First-principles data

amorphous In-Ga-Zn oxide (In:Ga:Zn = 2:3:1), O atom (bonded to 2 In and 1 Ga; 2.67 Å from the defect) at an O vacancy holding one H (charge +1; as H on metal; the missing O was bonded to 2 Ga and 1 Zn; nearest metals Ga at 1.7 Å, Ga at 1.7 Å, Zn at 2.6 Å, Ga at 3.5 Å and Zn at 3.5 Å) by r2SCAN meta-GGA (remark: such values missed their lab check; a learned potential made the glass; includes a lasting rearrangement of the glass) -> NQCC C_Q for ¹⁷O 2.54 MHz, EFG asymmetry parameter η 0.09
amorphous In-Ga-Zn-O (In:Ga:Zn = 1:4:1), O atom (bonded to 3 Ga; 3.26 Å from the defect) at an O vacancy (charge 0; the missing O was bonded to 1 In, 1 Ga and 1 Zn; nearest metals Ga at 1.5 Å, In at 1.8 Å, Zn at 2.5 Å, Ga at 3.3 Å and Ga at 3.5 Å) by LAK on r²SCAN geometries (remark: such values missed their lab check; a learned potential made the glass) -> NQCC C_Q for ¹⁷O 3.91 MHz
amorphous gallium-zinc oxide (5:1 Ga:Zn), O atom (bonded to 2 Ga and 1 Zn; 3.17 Å from the defect) at interstitial H (charge -1; as H on metal; nearest metals Ga at 1.6 Å, Zn at 2.2 Å, Zn at 2.8 Å, Ga at 2.9 Å and Ga at 3.0 Å) by r2SCAN meta-GGA (remark: such values missed their lab check; a learned potential made the glass; usually not the lowest form at this charge) -> NQCC C_Q for ¹⁷O 4.75 MHz, EFG asymmetry parameter η 0.85
amorphous In-Ga-Zn oxide (In:Ga:Zn = 3:2:1), O atom (bonded to 2 In and 1 Ga; 3.97 Å from the defect) at interstitial H (charge -1; as H on metal; nearest metals In at 1.9 Å, In at 1.9 Å, Zn at 2.3 Å, In at 2.7 Å and Ga at 3.3 Å) by HSE06 on r²SCAN geometries (remark: such values missed their lab check; a learned potential made the glass; usually not the lowest form at this charge) -> NQCC C_Q for ¹⁷O 6.26 MHz
amorphous In-Ga-Zn oxide (In:Ga:Zn = 3:1:1), O atom (neighbours Zn at 2.09 Å (which has 4 O), In at 2.19 Å (5 O), In at 2.25 Å (5 O), In at 2.31 Å (4 O); 2.42 Å from the defect) at an O vacancy holding one H (charge -1; as H on metal; the missing O was bonded to 2 In and 2 Zn; nearest metals Zn at 1.8 Å, Zn at 1.9 Å, In at 2.1 Å, In at 2.6 Å and Zn at 3.7 Å) by HSE06 on r²SCAN geometries (remark: such values missed their lab check; a learned potential made the glass; it may ionize in a larger cell; metals trap two of the electrons, and in HSE06 such forms are almost never as stable as charge +1) -> NQCC C_Q for ¹⁷O -1.35 MHz, EFG asymmetry parameter η 0.71
amorphous Ga-Zn oxide (Ga:Zn = 1:5), O atom (bonded to 4 Zn; 3.42 Å from the defect) at an O vacancy holding one H (charge -1; as H on metal; the missing O was bonded to 4 Zn; nearest metals Zn at 1.6 Å, Zn at 1.8 Å, Zn at 2.1 Å, Zn at 2.3 Å and Zn at 3.1 Å) by HSE06 on r²SCAN geometries (remark: such values missed their lab check; a learned potential made the glass; it may ionize in a larger cell; metals trap two of the electrons, and in HSE06 such forms are almost never as stable as charge +1) -> NQCC C_Q for ¹⁷O 2.41 MHz
amorphous indium-gallium oxide (1:1 In:Ga), O atom (bonded to 3 In and 1 Ga at 1.90 to 2.38 Å), defect-free, quenched sample 8 by r2SCAN meta-GGA (remark: such values missed their lab check; a learned potential made the glass) -> NQCC C_Q for ¹⁷O -3.90 MHz, EFG asymmetry parameter η 0.75
amorphous indium-zinc oxide (5:1 In:Zn), O atom (bonded to 3 In and 1 Zn at 2.07 to 2.27 Å), defect-free, quenched sample 3 by r2SCAN meta-GGA (remark: such values missed their lab check; a learned potential made the glass) -> NQCC C_Q for ¹⁷O 2.56 MHz, EFG asymmetry parameter η 0.85
amorphous In-Ga-Zn-O (In:Ga:Zn = 10:1:1), O atom (bonded to 4 In; 2.84 Å from the defect) at an O vacancy (charge +2; the missing O was bonded to 3 In and 1 Ga; nearest metals Ga at 2.0 Å, In at 2.3 Å, In at 2.4 Å, In at 2.9 Å and In at 3.5 Å) by HSE06 on r²SCAN geometries (remark: such values missed their lab check; a learned potential made the glass; includes a lasting rearrangement of the glass) -> NQCC C_Q for ¹⁷O 1.76 MHz
amorphous In-Ga-Zn oxide (In:Ga:Zn = 2:1:2), O atom (bonded to 3 In and 1 Zn; 3.07 Å from the defect) at an O vacancy (charge +2; the missing O was bonded to 2 In and 1 Zn; nearest metals In at 2.2 Å, In at 2.3 Å, Zn at 2.5 Å, Zn at 2.9 Å and Ga at 3.5 Å) by HSE06 on r²SCAN geometries (remark: such values missed their lab check; a learned potential made the glass) -> NQCC C_Q for ¹⁷O -1.02 MHz
amorphous In-Zn oxide (In:Zn = 2:1), O atom (bonded to 3 In and 1 Zn; to 2 In and 1 Zn without the defect; 2.67 Å from the defect) at interstitial H (charge -1; as H on metal; nearest metals In at 2.0 Å, In at 2.1 Å, In at 2.8 Å, In at 3.0 Å and Zn at 3.0 Å) by r2SCAN meta-GGA (remark: such values missed their lab check; a learned potential made the glass; usually not the lowest form at this charge; includes a lasting rearrangement of the glass) -> NQCC C_Q for ¹⁷O -3.42 MHz, EFG asymmetry parameter η 0.83
amorphous In-Ga-Zn-O (In:Ga:Zn = 1:2:1), O atom (bonded to 2 Ga and 2 Zn; 2.84 Å from the defect) at an O vacancy holding one H (charge +1; as H on metal; the missing O was bonded to 1 In and 2 Ga; nearest metals Ga at 1.9 Å, In at 2.1 Å, Ga at 2.4 Å, Zn at 2.8 Å and In at 3.6 Å) by LAK on r²SCAN geometries (remark: such values missed their lab check; a learned potential made the glass) -> NQCC C_Q for ¹⁷O -1.41 MHz
amorphous indium-gallium oxide (1:5 In:Ga), O atom (bonded to 3 Ga; to 4 Ga without the defect; 2.99 Å from the defect) at an O vacancy holding one H (charge -1; as H on metal; the missing O was bonded to 1 In and 2 Ga; nearest metals Ga at 1.6 Å, Ga at 2.0 Å, In at 2.2 Å, Ga at 3.3 Å and Ga at 3.3 Å) by r2SCAN meta-GGA (remark: such values missed their lab check; a learned potential made the glass; metals trap two of the electrons, and in HSE06 such forms are almost never as stable as charge +1) -> NQCC C_Q for ¹⁷O 3.03 MHz, EFG asymmetry parameter η 0.29
amorphous gallium-zinc oxide (2:1 Ga:Zn), O atom (bonded to 3 Ga; 3.92 Å from the defect) at interstitial H (charge -1; as a hydroxyl; nearest metals Ga at 2.4 Å, Zn at 2.7 Å, Ga at 2.7 Å, Ga at 3.0 Å and Zn at 3.1 Å) by HSE06 on r²SCAN geometries (remark: such values missed their lab check; a learned potential made the glass; metals trap two of the electrons) -> NQCC C_Q for ¹⁷O 6.02 MHz
amorphous indium-zinc oxide (1:5 In:Zn), O atom (bonded to 5 Zn; to 4 Zn without the defect; 3.28 Å from the defect) at interstitial H (charge -1; as a hydroxyl; nearest metals Zn at 2.4 Å, Zn at 2.4 Å, Zn at 2.7 Å, Zn at 2.7 Å and Zn at 3.0 Å) by HSE06 on r²SCAN geometries (remark: such values missed their lab check; a learned potential made the glass; it may ionize in a larger cell; metals trap two of the electrons, and in HSE06 such forms are almost never as stable as charge +1; includes a lasting rearrangement of the glass) -> NQCC C_Q for ¹⁷O -2.07 MHz
amorphous-phase In$_2$O$_3$, O atom (bonded to 4 In; 3.00 Å from the defect) at interstitial H (charge -1; as H on metal; nearest metals In at 1.9 Å, In at 2.8 Å, In at 2.8 Å, In at 3.1 Å and In at 3.5 Å) by r2SCAN meta-GGA (remark: such values missed their lab check; a learned potential made the glass; usually not the lowest form at this charge) -> NQCC C_Q for ¹⁷O -3.37 MHz, EFG asymmetry parameter η 0.46